Simulation summary

Within r²SCAN, gold at the [1-10] tilt Σ11 (113) symmetric coincidence-site-lattice grain boundary in FCC Cu (Cu substitutional site, 1.2 Å off the boundary plane, 1 solute/0.85 nm²) (remark: this method missed its lab check) is found to have a segregation energy from substitutional solution in bulk copper (negative when the solute is bound) of -0.12 eV.